Computed values

compound & space group & case & theory & atomic volume [Å3/atom] \\
\hline
monoclinic TaNb$_{5}$ & C2/m & - & SOGGA & 17 \\
tetragonal RhPtW & I4mm & - & optB86b-vdW & 15 \\
monoclinic ZrS$_{3}$ & P2$_{1}$/m & uniaxial strain ε = +3% along [010] & HSE06+D3(BJ) & 20 \\
In$_2$GaAlN$_4$ & I$\bar{4}$ & - & SCAN & 13 \\
orthorhombic Sn$_{3}$La$_{2}$SiSb$_{2}$ & Fmmm & - & DFT-r2SCAN & 27 \\
tetragonal GaAl$_{2}$CaSi & I4mm & - & LDA+U & 19 \\
cubic CdSc$_{2}$Mg & Fm$\bar{3}$m & - & SevenNet-l3i5 (machine-learned potential) & 23 \\
Ru3Pt & Pm-3m & - & DFT-PBEsol & 14 \\
AlBP2 & P-4m2 & -1% uniaxial strain along [110] & DFT-r2SCAN & 16 \\
monoclinic MgLiCsS$_{2}$ & C2/m & - & DFT-PBEsol & 24 \\
rhombohedral Ti$_{3}$S$_{3}$Se$_{2}$Te & R3 & under 2 GPa & rVV10 & 21 \\
monoclinic ZrHfMg$_{2}$N$_{4}$ & P2/m & - & DFT (LDA) & 11 \\